First-principles data

| Compound | System | Functional | Remark | Result |
|---|---|---|---|---|
| CH3C(CH2)CH3 adsorbed on Al/Ru-terminated RuAl(110) | - | detailed balance with unit sticking on r2SCAN+rVV10//rev-vdW-DF2 | the same calculation in rev-vdW-DF2 missed its lab check on binding energies; the slab's lower magnetic state isn't used | log10(k_des/s⁻¹) at 200 °C 2.3; log10(k_des/s⁻¹) at 300 °C 4.9; log10(k_des/s⁻¹) at 400 °C 6.8 |
| GaN(10-10) with a 1:1 F:Ga and 1:1 H:N top-layer termination, after HF adsorption of 8.1 nm⁻² | lateral cell area of 0.99 nm² | r2SCAN+rVV10 | a rebuilt layer, which a real surface needn't reach; from a provisional projection | ⟨ICOHP⟩ of intact Ga–N back bonds, before modification, surface Ga sites taking up 1 added F -5.58 eV; bond-averaged ICOHP for intact back bonds from surface Ga with 1 added F to neighboring N, after modification -5.21 eV |
| H-terminated Ge(100)-(2×1) (one H per dimer atom) | recoil ejection of H from the surface, kick 25° from the outward normal at a random open azimuth to the outermost H, which has 1 H-Ge bond to the surface, 1.28 nm² cell at 0 K, single trajectory after a 3.262 eV recoil | r2SCAN molecular dynamics | - | kinetic energy of H along the surface normal at t = 2.73 fs 1.60 eV; kinetic energy of H along the surface normal at t = 6.02 fs 0.66 eV; kinetic energy of H along the surface normal at t = 12.08 fs 0.25 eV |
| reaction Ir(CH2CHCHCH2)Cp(g) + 1/2 CH3CH2OH(g) → Ir(s) + CpH(g) + CH2CHCHCH2(g) + 1/2 CH3CHO(g) | - | CCSD(T) with measured sublimation enthalpies | - | reaction enthalpy at 298 K 0.32 eV |